Al<sub>3</sub>Fe<sub>2</sub> in P-3m1, no. 164; DFT-LDA (remark: not the ground state; doubtful); transverse sound velocity v<sub>t</sub> of the polycrystalline aggregate: 3.507 km/s; Θ<sub>D</sub> (elastic): 486.8 K
silver aluminum disulfide in R3m, no. 160; GGA-PBEsol; transverse sound velocity v<sub>t</sub> of the polycrystalline aggregate: 2.083 km/s; Θ<sub>D</sub> (elastic): 267.7 K